Computed values

1. hafnium(IV) silicate (HfSiO4) [No. 141], B–F defect pair (B_Si–F_O), charge -1, spin 1/2, about Cs symmetry, nucleus: B with 3 O at 1.44 to 1.46 Å, part of the defect and with the most spin: DD-PBE0 on HSE06 geometries (remark: this charge is never the stable one; the sign means little, as η is near 1) boron-11 quadrupole coupling constant (QCC) -0.57 MHz
2. low-cristobalite SiO2(101) (single-silanol coverage: 4.9 nm⁻²), band of the C-O stretch of CO bonded to Ru (the higher in wavenumber of 2 such; one mode per cell) at the reacting site after the step O-Ru(C5H5)(CO)2* + H2O → O-Ru(OH)(CO)2* + CpH (earlier: RuCpEt(CO)2 binds at O-H and loses Et as C2H6), 1.6 nm² cell: PBEsol (remark: the product may have lower forms) avg. bond length (stretching bonds) 1.155 Å
3. zinc-blende gallium monoarsenide [No. 216], Se–vacancy defect pair (Se_As–V_Ga), charge 0, spin 1, about Cs symmetry, nucleus: Se with 3 Ga at 2.47 to 2.48 Å, part of the defect, 3.89 Å from the atom with the most spin: PBEsol on HSE06 geometries (remark: the ground state is unsure; rough, as it's sensitive to the k-mesh; the isotropic part lacks core polarization; in a test radical the isotropic part was over 25% off the all-electron value) ⁷⁷Se isotropic hyperfine constant a_iso 0.48 MHz, uniaxial hyperfine parameter (A∥ − A_iso)/2 of selenium-77 3.21 MHz
4. a shorted capacitor of polar (Pca21) Hf0.5Zr0.5O2 (001) between Ti-ended TiN(111) electrodes, 8 cation planes thick, ordered alloy, rock-salt TiN strained to fit the film, abrupt single-domain model, polarization counted from cubic fluorite, with Ta in place of all the outermost cations and 1/2 O added for each outermost cation at its top interface, polarized away from the top interface: r²SCAN+rVV10 (remark: not checked against measurements; the film became distorted at an interface) P_z(mid-film structure) − P_z(cubic fluorite) at zero field 45.4 μC/cm2, D at the film center 42.9 μC/cm2, out-of-plane strain ε_zz in the middle of the film (vs. bulk at the same in-plane lattice constants) 0.3 %, mean cation–anion relative polar displacement along the plane normal in the bulk 0.29 Å